First-principles data

At the ωB97M-V//ωB97X-D3(BJ) level, gaseous Ni(PMe3) (name: (trimethylphosphine)nickel) shows a contribution of nickel 3d atomic orbitals to the molecular orbital holding the excess electron in the dissociated anion of 98 % and a root-mean-square radius of the orbital occupied by the excess electron in the dissociated anion of 0.8 Å.